Computed values

With r2SCAN+rVV10, we obtain for the band of the Si-O stretch of OH bonded to Si (mixed with the antisymmetric Si-O stretch of OH bonded to Si; the higher in wavenumber of 2 such; 3 modes per cell) at the reacting site after the step O-H* + HfCl4 → O-HfCl3* + HCl on hydroxylated α-quartz SiO$_{2}$(0001) with 9.7 geminal Si–OH per nm² (cell covering 1.4 square nanometres) (remark: such values missed their lab check in r2SCAN+rVV10; the product may have lower forms) a harmonic wavenumber (intensity-weighted mean) of 958 cm-1 and a harmonic wavenumber with D in place of H of 961 cm-1.
With a mean-field microkinetic model on RPBE//rev-vdW-DF2 (worse than guessing on published processes), we obtain for thermal ALD of NiSi on Ni/Si-terminated NiSi(010) (axes b < a < c) from NiCp2, then SiH4, then H2 (doses: 10 Pa for 2 s then 100 Pa for 10 s then 100 Pa for 10 s, with 5 s purges) (remark: this model missed its lab check; may include a sideways shift of the top layer, which this method favours; growth from the precursor alone may be false; the model has no sink for the precursor's carbon, so any that stays limits growth; no growth of NiSi; that may be false, as this functional puts deposition too far uphill) a net Ni growth per cycle (100 °C) of 0.00 atoms/nm², a net Si growth per cycle (100 °C) of 0.0065 atoms/nm², a net Ni growth per cycle (200 °C) of 0.0078 atoms/nm², a net Si growth per cycle (200 °C) of 0.016 atoms/nm², a net Ni growth per cycle (300 °C) of 0.014 atoms/nm² and a net Si growth per cycle (300 °C) of 0.028 atoms/nm².
Calculations on technetium at the titanium position (Tc$_{Ti}$) in antiferrodistortive strontium titanium trioxide (charge +1, spin 1, about C1 symmetry, nucleus: Tc with 6 O at 1.89 to 2.01 Å, part of the defect and with the most spin) with HSE06 hybrid DFT (remark: transition-metal guests' couplings missed their lab check; some of the distortion may be the host's own; the orbital term is left out, and may be large) yield an isotropic ⁹⁹Tc hyperfine coupling a of -330 MHz and an axial ⁹⁹Tc hyperfine coupling b (A∥ = a + 2b) of 65.9 MHz.
With ωB97M-V//ωB97X-D3(BJ), we obtain for the reactant complex of the gas-phase ligand exchange HfH3(CH3O) + AlH3 → HfH4 + AlH2(CH3O) (singlet) (remark: not checked against measurements) an enthalpy at 298 K relative to the separated reactants of -163.1 kJ/mol.
Calculations on indium diffusing by the vacancy mechanism in gold dialuminide (Fm$\bar{3}$m) (substitutional on the Al site, paired with an Al vacancy, chemical potentials limited by the elemental phases or spontaneous vacancy formation, competing compounds neglected) with r2SCAN meta-GGA (remark: this method missed its lab check; diffusion in real samples may be far faster) yield an activation energy of diffusion with equilibrium vacancies (Au-rich) of 2.09 eV and an activation energy of diffusion with equilibrium vacancies (Al-rich) of 2.82 eV.
Calculations on an Al atom (bonded to 4 O at 1.75 to 1.94 Å and 1 Al at 2.67 Å; 2.7 Å from the defect's centre; 5.3 Å into the amorphous Al2O3 from the interface) at an O vacancy (charge -2; 5.2 Å into the amorphous Al2O3 from the interface) in a stack of amorphous Al$_{2}$O$_{3}$ on an amorphous SiO$_{2}$ substrate with HSE06 hybrid DFT (remark: one small model of the interface) yield an intrinsic-atomic-orbital (IAO) charge of Al (ground state) of 1.02 e.
With HSE06 hybrid DFT, we obtain for Mg on Hf's site next to interstitial H in monoclinic HfO2 (P21/c) (net spin 1 μB at charge -2 and 0 μB at charge -3, in a metastable form at charge -2) (remark: one charge is never the lowest (negative U); the pair isn't bound at some charges) a mass-weighted displacement ΔQ between the charge states (-2/-3) of 4.84 amu^½ Å and a largest displacement of an atom between the charge states (-2/-3) of 0.95 Å.
With r2SCAN+rVV10, we obtain for the etch step (*Ge)(*GeH)2Ge(OCH3) + HCl(g) → (*Ge)(*GeH)GeCl(OCH3) + *GeH2 (HCl breaking the Ge-Ge chain bond) on hydrogen-terminated germanium (110) with one Ge-H bond per top-layer atom (computational cell spanning 1.36 nm² in the surface plane) (remark: this method missed its lab check on barriers) an activation barrier (from the adsorbed state) of 1.84 eV, a transition-state energy (relative to the separated reactants) of 1.46 eV and a reverse barrier of 0.98 eV.
Calculations on the aqueous conversion of [Ba(NH3)(OH)(H2O)6]⁺ (distorted dodecahedral, singlet) to [Ba(NH3)(OH)(H2O)5]⁺ (capped octahedral, singlet) (stoichiometry completed with H₂O(l)) with r2SCAN-D4/SMD//B3LYP-D4 with no outer waters (remark: not checked against measurements) yield a standard Gibbs energy change at 25 °C of 18.7 kJ/mol.
With harmonic transition-state theory on r2SCAN+rVV10//rev-vdW-DF2, we obtain for the reaction Ru(tmm)(CO)3* → Ru(tmm)(CO)2* + CO* on Al-terminated RuAl(100) precovered with 14.9 Al per nm² (1.61 nm² cell, tmm: trimethylenemethane) (remark: the same calculation in rev-vdW-DF2 missed its lab check on clean surfaces' barriers; the surface itself rearranges; an adsorbed state may be short-lived; the saddle has no imaginary mode on a rigid slab; the layer is metastable; may be too fast, as any rise to the separated fragments isn't counted) a log10 of the forward rate constant in s⁻¹ (200 °C) of 12.1, a log10 of the forward rate constant in s⁻¹ (300 °C) of 12.2 and a log10 of the forward rate constant in s⁻¹ (400 °C) of 12.3.
With HSE06 on r2SCAN geometries, we obtain for an O atom (bonded to 3 Ga at 1.85 to 2.02 Å) in amorphous In-Ga oxide (In:Ga = 1:5) (defect-free, quenched sample 8) (remark: such values missed their lab check; a learned potential made the glass) a quadrupole coupling C_Q of ¹⁷O of 7.10 MHz.
Calculations on wurtzite Zn0.67Mg0.33O with Sr on 16.7% of the cation sites (stress-free, one quasi-random Zn24Mg16Sr8O48 cell) with r2SCAN+rVV10 yield an effective coordination number of O of 3.6 and a mean bond length of O of 2.002 Å.
With r2SCAN+rVV10//rev-vdW-DF2, we obtain for the reaction Rh(CH2CHCH2)(CO)2* → Rh(CO)2* + CH2CHCH2* on Rh(111) precovered with 7.9 O per nm² (1.01 nm² cell) (remark: the same calculation in rev-vdW-DF2 missed its lab check on clean surfaces' barriers; the layer rearranges into a higher form than its reference, and a lower one may exist; the search may have missed a lower arrangement of the layer; DFT didn't follow the whole path; the slab's lower magnetic state isn't used) an activation barrier from the adsorbed reactant of 1.73 eV, an energy of the transition state relative to the gas-phase reactant of -0.84 eV and an energy of the transition state less that on the clean surface, both relative to the gas of 2.44 eV.
Calculations on Be solute in cobalt disilicide (Fm$\bar{3}$m) (Δμ$_{i}$ ≤ 0 and vacancy E$_{f}$ ≥ 0 as the only bounds on the rich limits, no limits from other compounds) with r2SCAN meta-GGA (remark: not checked against measurements) yield an equilibrium activation energy of diffusion as an interstitial, from its most stable site (Co-rich) of 2.57 eV and an equilibrium activation energy of diffusion as an interstitial, from its most stable site (Si-rich) of 3.11 eV.
With r2SCAN+rVV10//rev-vdW-DF2, we obtain for the reaction Ru(cymene)(tmm)* → Ru(cyclo[C(CH(CH3)2)CHCHC(CH2)CHCH])(tmm)* + H* on Ru(0001) precovered with 3.8 NH per nm² (1.59 nm² cell, cymene: p-cymene, tmm: trimethylenemethane) (remark: the same calculation in rev-vdW-DF2 missed its lab check on clean surfaces' barriers; any barrier to entering the layer is left out) an energy of the transition state relative to the gas-phase reactant of -1.14 eV.
With optB86b-vdW, we obtain for AbC CaB-stacked PtSSe on PtSe$_{2}$, with PtSSe ordered S-Pt-Se from the bottom (site order bottom to top, uppercase = anion, coherently strained layers) (remark: not checked against measurements; sensitive to the choice of valence shells) an energy relative to AbC AbC stacking of 154.74 meV per unit cell and an interlayer spacing between the facing atomic planes of 3.614 Å.